Within DFT (PBEsol), orthorhombic Ta₂Al₃Sn [Fmmm, #69] (remark: doubtful: the cell and its end members may not have kept one structure) is found to have an enthalpy of mixing ΔH_mix from the I4/mcm end members TaSn₂ and TaAl₂ of -12.63 meV per atom. Within RPA@r2SCAN, TaAlSn [Imma] (remark: doubtful: the cell and its end members may not have kept one structure) is found to have an enthalpy of mixing ΔH_mix from the I4/mcm end members TaSn₂ and TaAl₂ of 44.70 meV per atom.